optB88-vdW gives manganese replacing tantalum in cubic TaCo2 (space group Fd-3m) (12.5% Mn) a density of states N(E) averaged over approximately E_F ± 0.4 eV of 1.415 states/eV per atom, a DOS spin polarization near E_F of -12.05 %, a total magnetic moment per cell of 8.414 Bohr magnetons and a max. atomic spin moment m_s of 2.763 Bohr magnetons.